Computed values

Formula, Symmetry, Case, Method, Result
Ag2GeS2Se, "Cmc2_1, no. 36", -, r2SCAN, conduction-band effective mass 0.14 m_0
Rb4Mg2IClBr6, "C2/m, no. 12", -, LC-ωPBE, calculated electronic band gap 9.47 eV
Cs2TcF6, P-3m1, "(11-20) surface, 12.4 Å film", PET-OMAD-S (machine-learned potential), surface energy σ 0.26 J m⁻²
Ti2Ru, I4/mmm, "Mo substituting for Ti, 1 in 18", r2SCAN, density of states within about 0.4 eV of the Fermi energy 0.836 states/eV per atom